DFT results

* BaPd3Al2 (P6/mmm): DFT-r2SCAN energy of formation -0.80 eV/atom
* RuMgSi (P-62m, hexagonal): DFT-r2SCAN bulk modulus 151 GPa
* Ca7Ge (Fm-3m): DFT-r2SCAN energy of formation 0.01 eV/atom
* CoVO3 (C2/m): DFT-r2SCAN net moment 0.00 μB/atom
* Zn4Cd6Hg2Ba3 (I4/mmm, tetragonal): DFT-r2SCAN energy of formation -0.30 eV/atom
* LiScTe2 (P-3m1): DFT-HSE06 theoretical least direct gap 2.06 eV
* VCu3O4 (C2/c, monoclinic): DFT-r2SCAN density 5.55 g/cm³, energy above competing phases 26 meV/atom, cohesive energy 4.83 eV/atom
* K2CrOF5 (Cmcm): r²SCAN+U theoretical least direct gap 2.18 eV
* Ga6Au2Pd (I4/mmm, tetragonal): DFT-r2SCAN net moment 0.00 μB/atom
* RhScS3 (R-3, rhombohedral): DFT-r2SCAN density 4.13 g/cm³, cohesive energy 5.03 eV/atom
* Na2ZrS3 (C2/m): DFT-r2SCAN density 3.07 g/cm³, energy above competing phases -65 meV/atom, cohesive energy 4.50 eV/atom
* CrB (Pnma): DFT-PBE shear modulus 175 GPa, Young's modulus 440 GPa
* MgOH3F3 (R3c, rhombohedral): DFT-PBE density 2.50 g/cm³, energy above competing phases 56 meV/atom, cohesive energy 3.95 eV/atom
* BaRbF3 (R3c, rhombohedral): DFT-HSE06 energy of formation -3.46 eV/atom
* Ag3SrBa2Sb3 (P6_322, hexagonal): r²SCAN+rVV10 energy of formation -0.90 eV/atom
* Rh5B4 (P6_3/mmc, hexagonal): DFT-r2SCAN density 9.57 g/cm³, cohesive energy 6.19 eV/atom, states at Fermi level 0.43 per eV per atom; vs lab value: density = 9.6 g/cm³ (hexagonal, theoretical density)
* YLaS4 (P2_1, monoclinic): r²SCAN+rVV10 net moment 0.00 μB/atom
* Ir5Os2Hf4Si6 (I4/mmm, tetragonal): DFT-r2SCAN volume 15.2 Å³/atom
* SrBaK2Sb2 (P-6m2, hexagonal): DD-RSH-CAM with spin-orbit coupling theoretical excess of the least direct gap over the band gap by DD-RSH-CAM 0.11 eV
* RhPS4 (C2/m, monoclinic): DFT-PBE density 3.05 g/cm³, energy above competing phases 18 meV/atom, cohesive energy 3.93 eV/atom
* Hf3Tl2Se4Br6 (P-3, trigonal): HSE06, on r²SCAN+rVV10's cells change in the HSE06 band gap for 1% of stretch in the plane 149 meV
* KInSe2 (I-42d): DFT-PBE net moment 0.00 μB/atom
* MnLa2SiN4 (P222_1, orthorhombic): DFT-r2SCAN energy of formation -1.14 eV/atom
* tetragonal perovskite CrKF3: DFT-HSE06 narrowing of the HSE06 gap on aligning the spins 0.41 eV, HSE06 gap with parallel spins 3.07 eV
* Ba2BiMnO6 (Fm-3m): DFT-r2SCAN largest atomic moment 2.79 μB, magnetisation 0.00 T, size of the spin polarisation at Fermi level 0.0 %, lead of parallel spins over the best other order -30 meV per magnetic atom
* In3Ir (P4_2/mnm, tetragonal): DFT-r2SCAN density 9.91 g/cm³, energy above competing phases -36 meV/atom, cohesive energy 3.85 eV/atom, states at Fermi level 0.19 per eV per atom
* Ti2Si2O7 (C2/m, monoclinic): DFT-r2SCAN theoretical least direct gap 1.04 eV
* Nd2NiRuO6 (P21/c): r²SCAN+U (remark: 4f moments left out) largest atomic moment 1.66 μB, magnetisation 0.00 T, lead of parallel spins over the best other order -17 meV per magnetic atom
* AuRbBr3 (C2/m, monoclinic): PBE0 theoretical band gap 2.64 eV
* Mn2MgCs2Te4 (P4_2/nnm, tetragonal): a study of an altermagnet's splitting in HSE06 (with r²SCAN's k-mesh correction) (remark: from a coarse k-mesh) mean altermagnetic splitting in HSE06 0.056 eV
* RuZrLiH6 (F-43m, cubic): DFT-r2SCAN net moment 0.06 μB/atom
* DyBS3 (P6_3/m, hexagonal): DFT-r2SCAN (remark: 4f levels left out) theoretical band gap 2.28 eV